First-principles data

formula, space group, system, functional, remark, result
GaAs, F-43m, "Ni on Ga's site at the Ga core of the perfect 60° dislocation, Burgers vector 1/2⟨110⟩, line along ⟨110⟩, glide plane (111), core structure: glide set, with a 5/7 ring and a single period, one defect per 16.0 Å of line", dielectric-dependent r2SCAN hybrid on r2SCAN geometries, "the same calculation in r2SCAN missed its lab check in Si; includes the potential of a charged line, which depends on the cell", "E_b to the dislocation (q = -1, E_b > 0 attractive) 0.57 eV"
Si, Fd-3m, "interstitial Na at the Lomer edge dislocation, Burgers vector 1/2⟨110⟩, line along ⟨110⟩, glide plane (001), core structure: 5/7 ring, one defect per 15.4 Å of line", r²SCAN, this method missed its lab check; the crystal between the cell's cores is strongly sheared, "E_b to the dislocation (q = +1, E_b > 0 attractive) 1.67 eV"
SiC, F-43m, "C vacancy at the C core of the 90° Shockley partial, Burgers vector 1/6⟨112⟩, line along ⟨110⟩, glide plane (111), core structure: glide set, with the double-period reconstruction, one defect per 12.3 Å of line", HSE06 on r2SCAN geometries, the same calculation in r2SCAN missed its lab check in Si, "segregation energy to the dislocation with E_F at VBM + 0.55 eV, sign chosen so that positive means attraction 1.30 eV; segregation energy to the dislocation with E_F at VBM + 2.23 eV, sign chosen so that positive means attraction 3.57 eV"
indium phosphide, No. 216, "substitutional Cu on the In site at a perfect screw dislocation, Burgers vector 1/2⟨110⟩, line along ⟨110⟩, core structure: glide set, reconstructed with a double period, one defect per 16.7 Å of line", dielectric-dependent r2SCAN hybrid on r2SCAN geometries, the same calculation in r2SCAN missed its lab check in Si, "defect–dislocation binding energy at midgap E_F, q = 0 at the core and q = -2 in the bulk, positive for attraction 1.50 eV"
germanium, No. 227, "30° Shockley partial dislocation with an B interstitial, Burgers vector 1/6⟨112⟩, line along ⟨110⟩, glide plane (111), core structure: glide set, with its core atoms paired along the line, one defect per 16.1 Å of line", r²SCAN, this method missed its lab check in Si, "defect–dislocation binding energy at midgap E_F, q = -1 at the core and q = +1 in the bulk, positive for attraction 1.58 eV; E_b to the dislocation (q = +1, E_b > 0 attractive) 1.19 eV; E_b to the dislocation (q = 0, E_b > 0 attractive) 1.58 eV; E_b to the dislocation (q = -1, E_b > 0 attractive) 1.88 eV"